{"compound": "chalcopyrite AgGaS2", "space_group": "I-42d", "method": "DFT (LDA)", "lowest zone-centre optic mode frequency (negative when imaginary) [cm⁻¹]": 36.08}